Computed values

KLiZnO₂ [C2/m, no. 12], neutral missing zinc atom (v_Zn); r²SCAN; change of the net moment by a vacancy: 1.95 μB
LiBiO3 [R-3], neutral O vacancy; r²SCAN; change of the net moment by a vacancy: 0.00 μB